Computed values

r2SCAN+rVV10 gives Hg₂Sn (space group Fm3̄m, no. 225) an average volume per atom of 27.4 Å³ per atom. r2SCAN+rVV10 gives Mg₂SnS₄ (space group I4̄, no. 82) a calculated VBM–CBM gap of 2.56 eV. Experimentally, Mg2SnS4 (orthorhombic, Pnma) has a band gap of 2.05 eV (approximate).